DFT results

FeNi2RhN in P4/mmm was studied in r2SCAN, where its magnetization equals 1.10 T and its spin polarization of the density of states at the Fermi level equals -59 %.
Within r2SCAN, GdY(PO4)2 in I-4m2 is found to have a magnetization of 0.56 T.
C9H12Cl2CuN4 in P-1 was studied in r2SCAN+rVV10, where its magnetization equals 0.041 T.
(O2)ZrF5 in Cmmm was studied in r2SCAN+rVV10, where its magnetization equals 0.10 T.